DFT results

formula, symmetry, system, theory, theoretical E_g [eV], expt.
strontium thioaluminate, I422, on the lattice of BaAl2S4, HSE, 4.7, -
CoNiCu₁₀, C2/m, -, HSE, 0.0, -
GaAl₂As₃, P3m1, +2% biaxial strain in the (10-10) plane, PBE0-1/3, 3.0, -
TiSHI, R3m, -, r²SCAN+D3(BJ), 0.9, -
thallium arsenic selenide, R3m, at 1.5 GPa, GLLB-SC, 1.3, Tl3AsSe3 (R3m) at ambient pressure: band gap 1.3 eV
Ta₅Rh, C2/m, -, MS1, 0.0, -
AlPbO₃, P3̄1m, +0.5% uniaxial strain along [11-20], HSE, 1.4, -
MnPd2In, Fm-3m, at 2.5 GPa, HSE, 0.0, -